Computed values

P63/mmc C (0001)/P4/mcc TaTe4 (100) interface by r2SCAN+rVV10 -> work per unit area to separate the interface into two free surfaces 0.27 J m-2, d_min (film–substrate) 3.54 angstrom, V_CPD -0.49 eV